[an independent-particle absorption spectrum (r2SCAN+rVV10, shifted to HSE06's gap)] GeAsSe [C2/m, #12], gap: HSE06, wavelength: 589, thickness: 500: calculated blueshift of the optical absorption onset from the electronic band gap = 0.45 eV, polarization-dependent absorption edge shift = 1.13 eV, optical absorption coefficient α at 589 nm = 1.69 per μm, theoretical maximum solar cell efficiency for a film 500 nm thick = 22.2 %, refractive index at 589 nm = 3.34, Δn(589 nm) = 0.835
[an independent-particle absorption spectrum (r2SCAN+rVV10, shifted to HSE06's gap)] AgPO3 [P212121, #19], gap: HSE06, wavelength: 1550, thickness: 500: calculated blueshift of the optical absorption onset from the electronic band gap = 0.56 eV, refractive index at 1550 nm = 1.76, Δn(1550 nm) = 0.018
[an independent-particle absorption spectrum (r2SCAN, shifted to HSE06's gap)] Na7SbS6 [R3, #146], gap: HSE06, wavelength: 480, thickness: 500: calculated blueshift of the optical absorption onset from the electronic band gap = 0.59 eV, refractive index at 480 nm = 2.09, Δn(480 nm) = 0.048
[an independent-particle absorption spectrum (r2SCAN, shifted to HSE06's gap)] vacancy-ordered double perovskite Cs2PdBr6, gap: HSE06, wavelength: 589, thickness: 500: calculated blueshift of the optical absorption onset from the electronic band gap = 0.53 eV, polarization-dependent absorption edge shift = 0.00 eV, optical absorption coefficient α at 589 nm = 0.13 per μm, theoretical maximum solar cell efficiency for a film 500 nm thick = 13.9 %
[an independent-particle absorption spectrum (r2SCAN+rVV10, shifted to HSE06's gap)] In2ZrCl6 [Fm-3m, #225], gap: HSE06, wavelength: 589, thickness: 500: calculated blueshift of the optical absorption onset from the electronic band gap = 0.50 eV, polarization-dependent absorption edge shift = 0.00 eV, optical absorption coefficient α at 589 nm = 0.00 per μm, theoretical maximum solar cell efficiency for a film 500 nm thick = 0.0 %, Abbe value = 18.0
[an independent-particle absorption spectrum (r2SCAN+rVV10, shifted to HSE06's gap)] Bi2ICl [C2/m, #12], gap: HSE06, wavelength: 589, thickness: 500: calculated blueshift of the optical absorption onset from the electronic band gap = 0.25 eV, polarization-dependent absorption edge shift = 0.44 eV, optical absorption coefficient α at 589 nm = 9.59 per μm, theoretical maximum solar cell efficiency for a film 500 nm thick = 26.3 %, refractive index at 589 nm = 3.41, Δn(589 nm) = 0.438
[r2SCAN] HgSiSe3 [C2221, #20], gap: own, wavelength: 589, thickness: 500: calculated blueshift of the optical absorption onset from the electronic band gap = 0.22 eV, calculated Kane energy EP of the lowest direct interband transition = 2.90 eV
[an independent-particle absorption spectrum (r2SCAN, shifted to HSE06's gap)] Li2TiTe3 [C2/m, #12], gap: HSE06, wavelength: 589, thickness: 500: calculated blueshift of the optical absorption onset from the electronic band gap = 0.22 eV, polarization-dependent absorption edge shift = 0.19 eV, optical absorption coefficient α at 589 nm = 28.84 per μm, theoretical maximum solar cell efficiency for a film 500 nm thick = 16.5 %, refractive index at 589 nm = 3.15, Δn(589 nm) = 0.371